First-principles data

PBEsol gives the (11-20) surface of CoNiCuAl2 (P3m1) (5.9 Å film) a specific surface energy of 1.8 J/m2.
PBEsol predicts that a (0001)-oriented surface of NiPd₃ (P6₃/mmc) (4.4 Å thin film) has a specific surface energy of 1.7 J/m2.
r²SCAN-L gives a (101)-oriented surface of ordered W₀.₅Mo₀.₅Pd₂ (P4/mmm) (10.6 Å thin film) (remark: doubtful: it includes the strain energy of another functional's geometry) a specific surface energy of 2.0 J/m2.
MS-PBEl gives a (101̄1)-oriented surface of Ag₃Pt₂ (R3̄m) (4.8 Å thin film) (remark: doubtful: it includes the strain energy of another functional's geometry) a specific surface energy of 1.4 J/m2.